Task: estimate the SevenNet-l3i5+D3(BJ) (machine-learned potential) result for the ZB gallium arsenide(1 1 0) surface (6.0 Å film).
Answer: surface energy per unit area 0.84 J/m²
Experiment gives it a surface energy of 0.76 J/m² ((110) face, fracture surface energy).

Q: What does r2SCAN meta-GGA give for the ε-FeSi-type nickel monosilicide(0 0 1) surface (11.3 Å film)?
A: The surface energy per unit area is 0.87 J/m².

Q: What does DFT (PBE) give for the pyrite palladium diselenide(0 1 0) surface (9.4 Å film) (remark: doubtful: it includes the strain energy of another functional's geometry)?
A: The surface energy per unit area is 0.11 J/m².

Task: estimate the DFT-LDA result for the (11-20) surface of GaAlAsSb in P3m1 (6.3 Å film) (remark: doubtful: it includes the strain energy of another functional's geometry).
Answer: surface energy per unit area 0.64 J/m²

Task: estimate the DFT (PBE) result for the YGdSb2(11-20) surface in R-3m, No. 166 (4.4 Å film).
Answer: surface energy per unit area 0.85 J/m²

Task: estimate the PBE+D3 result for the (010) surface of SnSiO4 in Cmmm (9.7 Å film).
Answer: surface energy per unit area 1.50 J/m²

Task: estimate the r2SCAN meta-GGA result for the MoTiN(1 1 0) surface in I41md, No. 109 (5.9 Å film) (remark: doubtful: it includes the strain energy of another functional's geometry).
Answer: surface energy per unit area 2.86 J/m²

Task: estimate the MACE-MPA-0 (machine-learned potential) result for the (100) surface of LiTiO2 in I41/amd (8.1 Å film).
Answer: surface energy per unit area 0.62 J/m²

Task: estimate the DFT (PBEsol) result for the TiZrSi2(1 0 0) surface in Pmn21, No. 31 (7.4 Å film).
Answer: surface energy per unit area 2.08 J/m²

Q: What does DFT (PBE) give for the zinc silicon nitride(11-20) surface in R3m, No. 160 (6.1 Å film)?
A: The surface energy per unit area is 1.01 J/m².

Task: estimate the DFT-LDA result for the lanthanum yttrium oxide(11-20) surface in P-3m1, No. 164 (7.5 Å film).
Answer: surface energy per unit area 1.28 J/m²

Task: estimate the DFT (PBE) result for a (11-20)-oriented surface of millerite (nickel(II) sulfide) (14.1 Å film).
Answer: surface energy per unit area 0.69 J/m²